Simulation summary

crystal	symmetry	system	method	remark	energy of substitution [eV]
ZnGa2SSe3	P1	Hg substituting for Zn, 1 in 5	r2SCAN meta-GGA	-	1.3
rhombohedral trinickel carbide	-	substitutional F impurity at the C site, 1 in every 8 substituted	DFT (PBEsol)	-	0.8
cubic zirconium(IV) carbide	-	substitutional Rh impurity at the Zr site, 1 in every 16 substituted	vdW-DF3-opt1	-	4.5
gamma-gallium monoselenide	-	substitutional Mg impurity at the Ga site (site 1 of 2), 1 in every 14 substituted	rVV10	-	-0.2
Nb2PdAl3	P6_3/mmc, No. 194	substitutional Ti impurity at the Nb site, 1 in every 12 substituted	PET-MAD-S 1.6 (machine-learned potential)	-	0.1
NaGaO2 (sodium metagallate)	I-42d, No. 122	substitutional Li impurity at the Na site, 1 in every 8 substituted	MS0	doubtful: it includes the strain energy of another functional's geometry	-0.2
AlB2-type scandium diboride	-	substitutional N impurity at the B site, 1 in every 16 substituted	MACE-MPA-0 (machine-learned potential)	-	1.1
AgC2N3 (silver(I) dicyanamide)	Pnma, No. 62	substitutional As impurity at the C site (site 2 of 2), 1 in every 16 substituted	HSE06 hybrid DFT	doubtful: it includes the strain energy of another functional's geometry	2.4